Calculated properties

Task: estimate the HSE result for Ce_Sc in ordered Sc0.125Al0.875N in Cm, No. 8 (an ordered alloy).
Answer: shortest Ce–N bond length, q = +1 2.13 angstrom, displacement of Ce from the lattice site in charge state +1 0.03 angstrom, shortest Ce–N bond length, q = 0 2.22 angstrom and displacement of Ce from the lattice site in charge state 0 0.05 angstrom

Task: estimate the DD-RSH-CAM result for Ce_Si in β-trisilicon tetranitride (remark: this charge state isn't settled).
Answer: shortest Ce–N bond length, q = -2 2.26 angstrom and displacement of Ce from the lattice site in charge state -2 2.26 angstrom

Task: estimate the DD-RSH-CAM result for Ce on Al's site in Al7BN8 in Cm (an ordered alloy, on the 4b site with 4 N neighbours at a mean 1.90 Å).
Answer: shortest Ce–N bond length, q = +2 2.13 angstrom, displacement of Ce from the lattice site in charge state +2 0.26 angstrom, shortest Ce–N bond length, q = +1 2.14 angstrom, displacement of Ce from the lattice site in charge state +1 0.16 angstrom, shortest Ce–N bond length, q = 0 2.20 angstrom and displacement of Ce from the lattice site in charge state 0 0.14 angstrom